Simulation summary

amorphous InGaZnO4 (cooled at 3 K/ps), O atom (bonded to 1 In, 1 Ga and 1 Zn; 3.88 Å from the defect) at an O vacancy (charge 0; the missing O was bonded to 2 In and 1 Zn; nearest metals Zn at 1.6 Å, In at 1.9 Å, In at 1.9 Å, Ga at 3.3 Å and Zn at 3.6 Å) by LAK on r2SCAN geometries (remark: such values missed their lab check; a learned potential made the glass) => electric quadrupole coupling constant C_Q of the O-17 nucleus 3.06 MHz